Simulation summary

In2SbAs (P-4m2) by LDA → enthalpy of mixing ΔH_mix from the F-43m end members InAs and InSb 21.12 meV per atom